LaHfN2 in R-3m / r2SCAN / average volume per atom 14 Å³/atom
Ta₉In₃N₄ in P6₃/mcm, No. 193 / r2SCAN / average volume per atom 15 Å³/atom
In₄SnBi₄ in I4/m, No. 87 / r2SCAN+rVV10 / average volume per atom 29 Å³/atom
KSc₂₁Te₃₂ in P2/m, No. 10 / r2SCAN+rVV10 / average volume per atom 30 Å³/atom
Y₆Ge₂RuS₁₄ in P3, No. 143 / r2SCANh / average volume per atom 21 Å³/atom
Pb₃BiRu₄O₁₃ in Cm, No. 8 / r2SCAN / average volume per atom 13 Å³/atom
Ba₂HfNbC₂ON in Pmma, No. 51 / r2SCAN / average volume per atom 18 Å³/atom
Pt2CuAl in P4/mmm / r2SCAN / average volume per atom 14 Å³/atom
Zr₃₆Ni₁₁BiN₁₂ in Pm, No. 6 / r2SCAN / average volume per atom 17 Å³/atom
Sr6Bi3O in Fmm2 / r2SCAN / average volume per atom 34 Å³/atom
Pt3CuAg2 in P-3m1 / r2SCAN+rVV10 / average volume per atom 15 Å³/atom
La₇Cu₈RhO₁₆ in P1̄, No. 2 / r2SCANh / average volume per atom 17 Å³/atom